With QSGW with the vertex, we obtain for orthorhombic Ag2PdO2 (Immm) (at the r²SCAN equilibrium geometry) a theoretical bandgap of 1.32 eV.

With optB86b-vdW, we obtain for orthorhombic EuF3 (Pnma) a theoretical bandgap of 0.00 eV.